{"compound": "β-MoSi2", "space_group": "P6222", "system": "(0001) surface, 8.8 Å film", "method": "vdW-DF-C09", "remark": "doubtful: it includes the strain energy of another functional's geometry", "surface energy [J/m2]": 2.56}
{"compound": "FeNiTe₂", "space_group": "P3̄m1", "system": "(112̄0)-oriented surface, 3.9 Å slab", "method": "PBE+rVV10L", "remark": "doubtful", "density of states within about 0.2 eV of the Fermi level [states/eV per atom]": 0.801}
{"compound": "TiCrSb₂", "space_group": "P3̄m1", "method": "r²SCAN", "remark": "doubtful: it includes the strain energy of another functional's geometry", "energy of formation [eV/atom]": -0.32}
{"compound": "rock-salt HfN", "space_group": "Fm-3m", "system": "(001) surface, 13.6 Å film", "method": "GGA-PBE", "density of states within about 0.2 eV of the Fermi level [states/eV per atom]": 0.278}
{"compound": "GaS", "space_group": "R3m", "system": "sheet, 4 layers", "method": "r²SCAN", "calculated smallest direct gap [eV]": 2.250, "expt.": "bulk GaS (P63/mmc): smallest direct gap 2.83 eV (single crystal, 298 K, peak position, possibly excitonic, reflection peak)"}
{"compound": "Ge₂PBr", "system": "C replacing P (C_P) in a sheet, biaxially strained in plane by +2%, doped at 1 in 8", "method": "GGA-PBE", "remark": "doubtful: it includes the strain energy of another functional's geometry", "substitution energy [eV]": 2.38}
{"compound": "Li₂GeSe₃", "space_group": "Cc", "method": "PET-MAD-S 1.6 (machine-learned potential)", "shear modulus (Hill average) [GPa]": 13.38, "Young's modulus (Hill average) [GPa]": 34.89, "highest zone-centre vibration of the computed cell [cm⁻¹]": 388.3}
{"compound": "WGeSi", "space_group": "Amm2", "system": "Ga replacing Ge (Ga_Ge) (next to 5 Ge and 5 W), substitution level 1/8", "method": "vdW-DF-cx", "density of states within about 0.4 eV of the Fermi level [states/eV per atom]": 0.217}
{"compound": "AuInGa", "space_group": "F4̄3m", "system": "neutral In-site vacancy (V_In), 24-atom supercell, elemental reference states", "method": "GGA-PBEsol", "defect formation energy [eV]": 1.28}
{"compound": "Heusler TiFe₂Sn", "space_group": "Fm3̄m", "system": "(110)-oriented surface, 4.2 Å slab", "method": "r²SCAN", "remark": "doubtful", "surface energy [J/m2]": 2.18}
{"compound": "Sb₂Se₂Te", "space_group": "R3m", "system": "two-dimensional (2D) nanosheet, number of layers: 2", "method": "LDA", "calculated smallest direct gap [eV]": 0.402}
{"compound": "ordered AlSe₀.₅S₀.₅", "space_group": "R3m", "system": "two-dimensional (2D) nanosheet, number of layers: 3", "method": "PBE+D3(BJ)", "remark": "doubtful", "ionization energy [eV]": 5.56}